First-principles data

[GGA-PBEsol] Cu3TaSeS3 (R3m, no. 160): bulk modulus K = 44 GPa
[rVV10] SnGeSeTe (Pm, no. 6): bulk modulus K = 26 GPa